MgHg2MnTe4 in P-4m2 by PET-OMat-S (machine-learned potential) (remark: not the ground state) → shear modulus (Hill average) 12.49 GPa, Young's modulus (Hill average) 33.53 GPa, elastic constant C11 57.02 GPa, elastic constant C12 20.37 GPa, elastic constant C13 30.35 GPa, elastic constant C33 42.47 GPa
Cd3HgBi4As4 in P3m1 by MACE-MPA-0 (machine-learned potential) → shear modulus (Hill average) 6.87 GPa, Young's modulus (Hill average) 18.99 GPa, elastic constant C11 44.05 GPa, elastic constant C12 21.85 GPa, elastic constant C13 22.14 GPa, elastic constant C33 27.35 GPa